First-principles data

r²SCAN gives Th2PbC in R-3m, rhombohedral a nearest-neighbour bond length d(Th–C) of 2.60 Å and a nearest-neighbour bond length d(Th–Pb) of 3.49 Å.
r²SCAN gives Ba2PdGe6 in P-3m1, trigonal a nearest-neighbour bond length d(Pd–Ge) of 2.56 Å and a nearest-neighbour bond length d(Ba–Ge) of 3.48 Å.
r²SCAN gives YCo2AlC in Cmcm, orthorhombic a nearest-neighbour bond length d(Co–C) of 1.73 Å, a nearest-neighbour bond length d(Co–Al) of 2.40 Å and a nearest-neighbour bond length d(Y–C) of 2.61 Å.
r²SCAN+rVV10 gives Rb2PtI4 in I4/mmm a nearest-neighbour bond length d(Pt–I) of 2.63 Å and a nearest-neighbour bond length d(Rb–I) of 3.71 Å.
r²SCAN gives ordered Mg0.75Hg0.25 in P63/mmc, hexagonal a nearest-neighbour bond length d(Mg–Hg) of 2.78 Å.
r²SCAN+rVV10 predicts that RbPaBi2 in R-3m, rhombohedral has a nearest-neighbour bond length d(Pa–Bi) of 3.12 Å and a nearest-neighbour bond length d(Rb–Bi) of 3.73 Å.
r²SCAN gives Mn2CrAl in P4/mmm, tetragonal a nearest-neighbour bond length d(Mn–Cr) of 2.63 Å and a nearest-neighbour bond length d(Mn–Al) of 2.67 Å.
r²SCAN+rVV10 predicts that C9H15NO7S in P1, triclinic has a nearest-neighbour bond length d(H–N) of 1.02 Å, a nearest-neighbour bond length d(C–H) of 1.08 Å, a nearest-neighbour bond length d(C–O) of 1.41 Å and a nearest-neighbour bond length d(O–S) of 1.43 Å.
r²SCAN+rVV10 gives C18H16FeNO3Re in P-1, triclinic a nearest-neighbour bond length d(H–C) of 1.08 Å, a closest C–C contact distance of 1.21 Å, a nearest-neighbour bond length d(N–C) of 1.34 Å, a nearest-neighbour bond length d(Re–O) of 1.71 Å and a nearest-neighbour bond length d(Fe–C) of 2.02 Å.
r²SCAN gives Pd2PtTe2 in Ibam, orthorhombic a nearest-neighbour bond length d(Pd–Te) of 2.63 Å and a nearest-neighbour bond length d(Pt–Te) of 2.69 Å.
r²SCAN gives Y2Mg6Zr in P6/mmm a closest Mg–Mg contact distance of 2.89 Å, a closest Y–Y contact distance of 3.28 Å and a closest Zr–Zr contact distance of 3.28 Å.
r²SCAN predicts that YMn2C2 in Fddd, orthorhombic has a nearest-neighbour bond length d(Mn–C) of 1.92 Å and a nearest-neighbour bond length d(Y–C) of 2.58 Å.